- CdI2-type zirconium ditelluride, +2.4% shear deformation between [11-20] and [1-100]: optPBE-vdW calculated band gap 0.0 eV
- NbSeSH in R3m, -1.5% uniaxial strain along [11-20]: HSE06+D3 calculated band gap 2.2 eV